bare TiN(100), reaction Mo(NMe2)4 → C8H23MoN4* + H* (by C-H scission, on the surface's metal atoms; Mo(NMe2)4 = tetrakis(dimethylamido)molybdenum) at a full inhibitor layer of acetic acid (bound by AcOH → C2H3O2* + ½ H2; 5.6 per nm²), 1.78 nm² cell, gas at 10 Pa
functional: transition-state theory on optB88-vdW//r²SCAN+rVV10
remark: not checked against measurements; from a constrained structure, not a true saddle; with estimated vibrations
log10 of the reactive uptake coefficient at 250 °C: -36.1